tetragonal Sc5IrZn4 (P4/mmm) by r2SCAN meta-GGA => ε_2^inter(0.5 eV) 15, ε_2^inter(0.75 eV) 7.2, ε_2^inter(1 eV) 7.7, ε_2^inter(1.25 eV) 13, ε_2^inter(1.5 eV) 20, ε_2^inter(2 eV) 15
Y5Ga3 (P4/ncc) by r2SCAN meta-GGA => ε_2^inter(3 eV) 7.3, ε_2^inter(5 eV) 7.9
orthorhombic ScCuIn2 (Cmcm) by r2SCAN meta-GGA => ε_2^inter(0.5 eV) 34, ε_2^inter(0.75 eV) 35, ε_2^inter(1 eV) 34, ε_2^inter(1.25 eV) 28, ε_2^inter(1.5 eV) 30, ε_2^inter(2 eV) 19
tetragonal ScMgPd (I4mm) by r2SCAN meta-GGA => ε_2^inter(0.5 eV) 49, ε_2^inter(0.75 eV) 57, ε_2^inter(1 eV) 41, ε_2^inter(1.25 eV) 26, ε_2^inter(1.5 eV) 21, ε_2^inter(2 eV) 13
rhombohedral YNi4ZnAl2 (R-3m) by r2SCAN meta-GGA => ε_2^inter(0.5 eV) 104, ε_2^inter(0.75 eV) 58, ε_2^inter(1 eV) 33, ε_2^inter(1.25 eV) 27, ε_2^inter(1.5 eV) 21, ε_2^inter(2 eV) 13
hexagonal Mg2WB6 (P6/mmm) by r2SCAN meta-GGA => ε_2^inter(0.5 eV) 18, ε_2^inter(0.75 eV) 13, ε_2^inter(1 eV) 3.7, ε_2^inter(1.25 eV) 1.7, ε_2^inter(1.5 eV) 1.0, ε_2^inter(2 eV) 1.1
cubic UCo2 (Fd-3m) by r2SCAN meta-GGA => ε_2^inter(0.5 eV) 79, ε_2^inter(0.75 eV) 85, ε_2^inter(1 eV) 74, ε_2^inter(1.25 eV) 67, ε_2^inter(1.5 eV) 55, ε_2^inter(2 eV) 35
orthorhombic LaNiNb2N4 (Cmcm) by r2SCAN meta-GGA => ε_2^inter(0.5 eV) 0.68, ε_2^inter(0.75 eV) 4.2, ε_2^inter(1 eV) 9.3, ε_2^inter(1.25 eV) 14, ε_2^inter(1.5 eV) 25, ε_2^inter(2 eV) 19
tetragonal Sr2Pd3GaGe4 (P-4m2) by r2SCAN meta-GGA => ε_2^inter(0.5 eV) 79, ε_2^inter(0.75 eV) 47, ε_2^inter(1 eV) 27, ε_2^inter(1.25 eV) 22, ε_2^inter(1.5 eV) 18, ε_2^inter(2 eV) 14
C15 SrPd2 by r2SCAN meta-GGA => ε_2^inter(0.5 eV) 26, ε_2^inter(0.75 eV) 25, ε_2^inter(1 eV) 28, ε_2^inter(1.25 eV) 29, ε_2^inter(1.5 eV) 30, ε_2^inter(2 eV) 23
orthorhombic LaCuGa2Si (Imm2) by r2SCAN meta-GGA => ε_2^inter(0.5 eV) 66, ε_2^inter(0.75 eV) 48, ε_2^inter(1 eV) 39, ε_2^inter(1.25 eV) 32, ε_2^inter(1.5 eV) 26, ε_2^inter(2 eV) 24
Zr2Ni21B6 (Fm-3m) by r2SCAN meta-GGA => ε_2^inter(3 eV) 13, ε_2^inter(5 eV) 8.0
orthorhombic Y3In3Al2 (Cmcm) by r2SCAN meta-GGA => ε_2^inter(0.5 eV) 63, ε_2^inter(0.75 eV) 41, ε_2^inter(1 eV) 31, ε_2^inter(1.25 eV) 25, ε_2^inter(1.5 eV) 21, ε_2^inter(2 eV) 20
RuRh2IrGa4 (R-3m) by r2SCAN meta-GGA => ε_2^inter(0.5 eV) 15, ε_2^inter(0.75 eV) 16, ε_2^inter(1 eV) 17, ε_2^inter(1.25 eV) 19, ε_2^inter(1.5 eV) 17, ε_2^inter(2 eV) 17
Ca3Mg3Ga8 (Immm) by r2SCAN meta-GGA => ε_2^inter(3 eV) 18, ε_2^inter(5 eV) 4.5
BaPd3Pt2 (P6/mmm) by r2SCAN meta-GGA => ε_2^inter(3 eV) 10, ε_2^inter(5 eV) 5.9
orthorhombic La2Pd5Au5 (Pmmm) by r2SCAN meta-GGA => ε_2^inter(0.5 eV) 30, ε_2^inter(0.75 eV) 50, ε_2^inter(1 eV) 41, ε_2^inter(1.25 eV) 33, ε_2^inter(1.5 eV) 29, ε_2^inter(2 eV) 22
monoclinic Ba3Mg4In2 (C2/m) by r2SCAN meta-GGA => ε_2^inter(0.5 eV) 51, ε_2^inter(0.75 eV) 41, ε_2^inter(1 eV) 36, ε_2^inter(1.25 eV) 26, ε_2^inter(1.5 eV) 18, ε_2^inter(2 eV) 11
monoclinic Sr2Ir2GaSn3 (Cm) by r2SCAN meta-GGA => ε_2^inter(0.5 eV) 44, ε_2^inter(0.75 eV) 34, ε_2^inter(1 eV) 24, ε_2^inter(1.25 eV) 18, ε_2^inter(1.5 eV) 18, ε_2^inter(2 eV) 12
tetragonal Cu2PdSnS4 (I-42m) by r2SCAN meta-GGA => ε_2^inter(0.5 eV) 36, ε_2^inter(0.75 eV) 14, ε_2^inter(1 eV) 7.7, ε_2^inter(1.25 eV) 4.5, ε_2^inter(1.5 eV) 5.6, ε_2^inter(2 eV) 4.9
orthorhombic BaSr5Ag6 (Cmmm) by r2SCAN meta-GGA => ε_2^inter(3 eV) 6.9, ε_2^inter(5 eV) 3.4
cubic Ca3MgAl (Pm-3m) by r2SCAN meta-GGA => ε_2^inter(0.5 eV) 69, ε_2^inter(0.75 eV) 46, ε_2^inter(1 eV) 27, ε_2^inter(1.25 eV) 17, ε_2^inter(1.5 eV) 15, ε_2^inter(2 eV) 7.2
orthorhombic MgZr3As4 (Cmmm) by r2SCAN meta-GGA => ε_2^inter(0.5 eV) 16, ε_2^inter(0.75 eV) 12, ε_2^inter(1 eV) 9.8, ε_2^inter(1.25 eV) 9.4, ε_2^inter(1.5 eV) 12, ε_2^inter(2 eV) 15
orthorhombic CaZnAl2 (Cmcm) by r2SCAN meta-GGA => ε_2^inter(0.5 eV) 40, ε_2^inter(0.75 eV) 33, ε_2^inter(1 eV) 37, ε_2^inter(1.25 eV) 31, ε_2^inter(1.5 eV) 30, ε_2^inter(2 eV) 28